Relaxed structures from a DFT study of CuCp adsorbed on Al/Cu-terminated θ-CuAl2(101)

They can include metastable forms and reference structures, such as a clean host or a free molecule. Learned potentials proposed many of the starting structures, and made any amorphous part.

A slab (Al48C5Cu25H5), relaxed in rev-vdW-DF2 with the first 30 atoms held:
83
Lattice="12.0884 0 0 -3.0221 11.6434 0 0 0 22.5" pbc="T T F"
Al 3.979 2.763 6
Al 10.023 2.763 6
Al 0.957 6.644 6
Al 7.001 6.644 6
Al -2.065 10.525 6
Al 3.979 10.525 6
Cu 0 1.254 6.348
Cu 6.044 1.254 6.348
Cu 3.022 5.135 6.348
Cu 9.066 5.135 6.348
Cu 0 9.016 6.348
Cu 6.044 9.016 6.348
Al 0.957 3.626 6.696
Al 7.001 3.626 6.696
Al 3.979 7.507 6.696
Al 10.023 7.507 6.696
Al 0.957 11.388 6.696
Al 7.001 11.388 6.696
Al 2.065 1.235 7.896
Al 8.11 1.235 7.896
Al -0.957 5.116 7.896
Al 5.088 5.116 7.896
Al 2.065 8.997 7.896
Al 8.11 8.997 7.896
Cu 3.022 3.607 8.244
Cu 9.066 3.607 8.244
Cu 0 7.488 8.244
Cu 6.044 7.488 8.244
Cu 3.022 11.369 8.244
Cu 9.066 11.369 8.244
Al 5.076 2.077 8.606
Al 11.075 2.066 8.611
Al 2.052 5.963 8.588
Al 8.095 5.98 8.586
Al -0.976 9.835 8.588
Al 5.091 9.855 8.592
Al 6.982 3.607 9.712
Al 3.997 7.454 9.75
Al 0.966 3.57 9.757
Al 10.053 7.429 9.781
Al 0.967 11.314 9.76
Al 7.035 11.325 9.799
Cu 2.994 2.033 10.129
Cu 0.012 5.938 10.146
Cu 6.032 5.935 10.13
Cu 3.014 9.805 10.148
Cu 9.061 9.776 10.141
Cu 9.017 2.085 10.294
Al 10.09 4.45 10.323
Al 0.98 0.454 10.52
Al 7.02 0.473 10.518
Al 3.931 4.419 10.466
Al 7.047 8.213 10.479
Al 0.962 8.269 10.504
Al 4.988 2.015 11.626
Al 11.164 2.014 11.593
Al 5.07 9.695 11.604
Al 8.007 5.813 11.75
Al 2.005 5.902 11.675
Al -1.01 9.742 11.659
Cu 3.044 0.412 12.034
Cu 5.935 4.336 11.966
Cu 9.11 8.116 12.035
Cu 3.037 8.193 12.033
Cu 9.146 0.363 12.082
Cu 0.071 4.312 12.055
Al 1.718 2.522 12.336
Al 7.535 2.549 12.341
Al 4.675 6.422 12.348
Al 7.704 10.123 12.341
Al 1.645 10.259 12.346
Al -1.365 6.329 12.374
Cu 9.689 3.94 12.628
C 7.744 2.163 14.443
C 8.562 0.973 14.46
H 5.149 11.6 14.497
C 9.905 1.354 14.598
C 8.654 3.287 14.609
H 10.757 0.68 14.659
C 9.97 2.774 14.694
H 6.7 2.187 14.759
H 10.866 3.351 14.919
H 8.34 4.302 14.85

A slab (Al48C5Cu25H5), relaxed in rev-vdW-DF2 with the first 30 atoms held:
83
Lattice="12.0884 0 0 -3.0221 11.6434 0 0 0 22.5" pbc="T T F"
Al 3.979 2.763 6
Al 10.023 2.763 6
Al 0.957 6.644 6
Al 7.001 6.644 6
Al -2.065 10.525 6
Al 3.979 10.525 6
Cu 0 1.254 6.348
Cu 6.044 1.254 6.348
Cu 3.022 5.135 6.348
Cu 9.066 5.135 6.348
Cu 0 9.016 6.348
Cu 6.044 9.016 6.348
Al 0.957 3.626 6.696
Al 7.001 3.626 6.696
Al 3.979 7.507 6.696
Al 10.023 7.507 6.696
Al 0.957 11.388 6.696
Al 7.001 11.388 6.696
Al 2.065 1.235 7.896
Al 8.11 1.235 7.896
Al -0.957 5.116 7.896
Al 5.088 5.116 7.896
Al 2.065 8.997 7.896
Al 8.11 8.997 7.896
Cu 3.022 3.607 8.244
Cu 9.066 3.607 8.244
Cu 0 7.488 8.244
Cu 6.044 7.488 8.244
Cu 3.022 11.369 8.244
Cu 9.066 11.369 8.244
Al 5.076 2.077 8.605
Al 11.074 2.066 8.611
Al 2.052 5.964 8.588
Al 8.095 5.98 8.586
Al -0.976 9.835 8.588
Al 5.091 9.855 8.593
Al 6.982 3.606 9.711
Al 0.966 3.57 9.757
Al 10.052 7.43 9.781
Al 3.997 7.454 9.75
Al 0.967 11.314 9.76
Al 7.035 11.326 9.8
Cu 2.994 2.033 10.129
Cu 0.012 5.938 10.146
Cu 6.032 5.934 10.131
Cu 3.014 9.805 10.148
Cu 9.061 9.776 10.14
Cu 9.016 2.086 10.295
Al 10.089 4.452 10.322
Al 0.98 0.455 10.52
Al 7.021 0.472 10.517
Al 3.932 4.419 10.466
Al 7.047 8.214 10.479
Al 0.962 8.269 10.504
Al 4.987 2.014 11.626
Al 11.163 2.016 11.592
Al 5.071 9.697 11.604
Al 8.007 5.816 11.748
Al 2.005 5.902 11.676
Al -1.01 9.743 11.659
Cu 3.043 0.412 12.034
Cu 5.937 4.334 11.967
Cu 9.11 8.117 12.034
Cu 3.038 8.193 12.033
Cu 9.149 0.365 12.084
Cu 0.069 4.312 12.055
Al 1.717 2.523 12.336
Al 7.531 2.542 12.341
Al 4.675 6.42 12.349
Al 7.706 10.125 12.342
Al 1.646 10.26 12.346
Al -1.366 6.33 12.374
Cu 9.682 3.941 12.626
C 7.744 2.125 14.44
C 8.604 0.965 14.459
H 5.228 11.579 14.503
C 9.931 1.394 14.599
C 8.611 3.281 14.607
H 10.807 0.751 14.66
C 9.946 2.817 14.692
H 6.697 2.112 14.751
H 8.26 4.286 14.837
H 10.818 3.424 14.926

A slab (Al48C5Cu25H5), relaxed in rev-vdW-DF2 with the first 30 atoms held:
83
Lattice="12.0884 0 0 -3.0221 11.6434 0 0 0 22.5" pbc="T T F"
Al 3.979 2.763 6
Al 10.023 2.763 6
Al 0.957 6.644 6
Al 7.001 6.644 6
Al -2.065 10.525 6
Al 3.979 10.525 6
Cu 0 1.254 6.348
Cu 6.044 1.254 6.348
Cu 3.022 5.135 6.348
Cu 9.066 5.135 6.348
Cu 0 9.016 6.348
Cu 6.044 9.016 6.348
Al 0.957 3.626 6.696
Al 7.001 3.626 6.696
Al 3.979 7.507 6.696
Al 10.023 7.507 6.696
Al 0.957 11.388 6.696
Al 7.001 11.388 6.696
Al 2.065 1.235 7.896
Al 8.11 1.235 7.896
Al -0.957 5.116 7.896
Al 5.088 5.116 7.896
Al 2.065 8.997 7.896
Al 8.11 8.997 7.896
Cu 3.022 3.607 8.244
Cu 9.066 3.607 8.244
Cu 0 7.488 8.244
Cu 6.044 7.488 8.244
Cu 3.022 11.369 8.244
Cu 9.066 11.369 8.244
Al 5.072 2.079 8.608
Al 11.095 2.071 8.606
Al 2.05 5.965 8.591
Al 8.097 5.97 8.596
Al -0.979 9.842 8.592
Al 5.059 9.831 8.578
Al 6.992 3.589 9.728
Al 7.021 11.305 9.707
Al 0.96 3.574 9.771
Al 3.999 7.443 9.762
Al 10.042 7.442 9.771
Al 0.962 11.324 9.762
Cu 2.992 2.043 10.143
Cu 0 5.931 10.148
Cu 6.039 5.926 10.144
Cu 3.003 9.8 10.15
Cu 9.053 9.797 10.147
Cu 9.021 2.059 10.197
Al 10.069 4.431 10.362
Al 0.961 0.484 10.514
Al 7.001 0.483 10.516
Al 3.961 4.401 10.485
Al 7.021 8.243 10.501
Al 0.958 8.261 10.506
Al 5.011 2.013 11.634
Al 11.089 2.004 11.63
Al 5.04 9.701 11.639
Al 2.002 5.875 11.669
Al 8.017 5.876 11.739
Al -1.008 9.758 11.66
Cu 9.113 0.338 11.931
Cu 3.038 0.424 12.035
Cu 6.009 4.309 11.994
Cu 3.027 8.179 12.037
Cu 9.089 8.175 12.033
Cu 0.009 4.306 12.076
Al 1.671 2.519 12.345
Al -1.336 6.416 12.344
Al 7.716 10.241 12.345
Al 1.649 10.271 12.344
Al 7.622 2.49 12.393
Al 4.675 6.401 12.351
Cu 9.599 4.131 12.723
C 8.044 2.139 14.506
H 8.145 1.052 14.574
C 9.191 3.051 14.601
H 10.225 2.712 14.676
H 5.892 2.479 15.036
C 6.905 2.874 14.974
C 8.694 4.289 15.078
C 7.296 4.18 15.273
H 9.3 5.165 15.307
H 6.634 4.986 15.582

A slab (Al48C5Cu25H5), relaxed in rev-vdW-DF2 with the first 30 atoms held:
83
Lattice="12.0884 0 0 -3.0221 11.6434 0 0 0 22.5" pbc="T T F"
Al 3.979 2.763 6
Al 10.023 2.763 6
Al 0.957 6.644 6
Al 7.001 6.644 6
Al -2.065 10.525 6
Al 3.979 10.525 6
Cu 0 1.254 6.348
Cu 6.044 1.254 6.348
Cu 3.022 5.135 6.348
Cu 9.066 5.135 6.348
Cu 0 9.016 6.348
Cu 6.044 9.016 6.348
Al 0.957 3.626 6.696
Al 7.001 3.626 6.696
Al 3.979 7.507 6.696
Al 10.023 7.507 6.696
Al 0.957 11.388 6.696
Al 7.001 11.388 6.696
Al 2.065 1.235 7.896
Al 8.11 1.235 7.896
Al -0.957 5.116 7.896
Al 5.088 5.116 7.896
Al 2.065 8.997 7.896
Al 8.11 8.997 7.896
Cu 3.022 3.607 8.244
Cu 9.066 3.607 8.244
Cu 0 7.488 8.244
Cu 6.044 7.488 8.244
Cu 3.022 11.369 8.244
Cu 9.066 11.369 8.244
Al 5.07 2.077 8.59
Al 11.122 2.078 8.596
Al 2.032 5.959 8.597
Al 8.099 5.961 8.608
Al -0.969 9.85 8.588
Al 5.072 9.844 8.594
Al 6.993 3.557 9.74
Al 0.983 3.56 9.763
Al 3.99 7.444 9.759
Al 10.031 7.463 9.752
Al 0.974 11.323 9.761
Al 7.02 11.332 9.76
Cu 3.019 2.027 10.136
Cu 9.054 2.038 10.143
Cu 9.049 9.813 10.124
Cu 6.037 5.921 10.152
Cu -0.019 5.955 10.225
Cu 3.011 9.805 10.153
Al 10.091 4.404 10.383
Al 0.973 0.481 10.502
Al 7.015 0.487 10.503
Al 3.99 4.365 10.493
Al 0.957 8.273 10.51
Al 6.989 8.283 10.485
Al 2.054 5.879 11.608
Al 5.019 1.998 11.674
Al 11.095 1.97 11.677
Al 8.058 5.898 11.657
Al -1.033 9.741 11.677
Al 5.032 9.749 11.677
Cu 3.051 0.395 12.033
Cu 9.09 0.403 12.027
Cu 0.062 4.26 12.033
Cu 6.037 4.311 12.028
Cu 3.042 8.184 12.039
Cu 9.047 8.203 11.977
Al 1.704 2.469 12.321
Al 7.638 2.479 12.321
Al 4.689 6.405 12.351
Al -1.366 6.478 12.428
Al 1.651 10.254 12.354
Al 7.716 10.271 12.354
Cu 9.607 4.065 12.727
C -1.19 6.319 14.572
C 9.777 5.398 14.708
C 0.005 5.527 14.777
H 8.735 5.696 14.808
H 1.02 5.922 14.781
H -1.269 7.375 14.844
C 10.296 4.099 14.898
C -0.359 4.198 14.936
H 0.321 3.361 15.081
H 9.716 3.219 15.174

A slab (Al48C5Cu25H5), relaxed in rev-vdW-DF2 with the first 30 atoms held:
83
Lattice="12.0884 0 0 -3.0221 11.6434 0 0 0 22.5" pbc="T T F"
Al 3.979 2.763 6
Al 10.023 2.763 6
Al 0.957 6.644 6
Al 7.001 6.644 6
Al -2.065 10.525 6
Al 3.979 10.525 6
Cu 0 1.254 6.348
Cu 6.044 1.254 6.348
Cu 3.022 5.135 6.348
Cu 9.066 5.135 6.348
Cu 0 9.016 6.348
Cu 6.044 9.016 6.348
Al 0.957 3.626 6.696
Al 7.001 3.626 6.696
Al 3.979 7.507 6.696
Al 10.023 7.507 6.696
Al 0.957 11.388 6.696
Al 7.001 11.388 6.696
Al 2.065 1.235 7.896
Al 8.11 1.235 7.896
Al -0.957 5.116 7.896
Al 5.088 5.116 7.896
Al 2.065 8.997 7.896
Al 8.11 8.997 7.896
Cu 3.022 3.607 8.244
Cu 9.066 3.607 8.244
Cu 0 7.488 8.244
Cu 6.044 7.488 8.244
Cu 3.022 11.369 8.244
Cu 9.066 11.369 8.244
Al 5.073 2.079 8.609
Al 11.095 2.07 8.605
Al 2.051 5.965 8.591
Al 8.098 5.969 8.597
Al -0.979 9.842 8.592
Al 5.059 9.83 8.578
Al 6.992 3.589 9.73
Al 7.021 11.304 9.706
Al 0.961 3.574 9.77
Al 4 7.443 9.763
Al 10.043 7.441 9.77
Al 0.962 11.324 9.762
Cu 2.993 2.043 10.143
Cu 0.001 5.931 10.146
Cu 6.04 5.926 10.145
Cu 9.054 9.796 10.147
Cu 9.02 2.059 10.198
Cu 3.003 9.8 10.15
Al 10.07 4.43 10.364
Al 0.962 0.483 10.513
Al 7 0.483 10.516
Al 3.961 4.402 10.484
Al 7.022 8.242 10.502
Al 0.958 8.261 10.505
Al 5.009 2.014 11.635
Al 11.089 2.005 11.626
Al 5.04 9.7 11.639
Al 2.002 5.876 11.669
Al 8.02 5.874 11.741
Al -1.009 9.757 11.661
Cu 9.113 0.336 11.929
Cu 3.037 0.423 12.035
Cu 6.008 4.311 11.993
Cu 3.026 8.179 12.037
Cu 9.089 8.174 12.033
Cu 0.012 4.307 12.075
Al 1.671 2.518 12.345
Al -1.333 6.419 12.341
Al 7.716 10.241 12.345
Al 1.648 10.271 12.345
Al 7.617 2.488 12.395
Al 4.675 6.402 12.352
Cu 9.606 4.129 12.728
C 7.973 2.159 14.512
H 7.97 1.07 14.607
H 10.205 2.522 14.615
C 9.205 2.954 14.582
C 6.919 3.011 14.993
C 8.844 4.242 15.044
H 5.873 2.722 15.072
C 7.441 4.272 15.268
H 9.541 5.047 15.275
H 6.871 5.144 15.581
